Compound  Symmetry  System  experimental value  Functional  Calculated Eg [eV]
CrAs  I41md  -  CrAs (MnP type, Pnma): band gap = 0 eV (a metal, no gap)  MS1  0.00
F6ReSr  No. 166  constrained to the BaReF6 lattice  -  DD-RSH-CAM  8.06